First-principles data

non-crystalline InGaZnO4, O atom (bonded to 2 In, 1 Ga and 1 Zn at 1.86 to 2.59 Å), defect-free, quenched sample 7; DFT (r2SCAN) (remark: such values missed their lab check; a learned potential made the glass); quadrupole coupling C_Q of ¹⁷O -2.25 MHz; field-gradient asymmetry η 0.71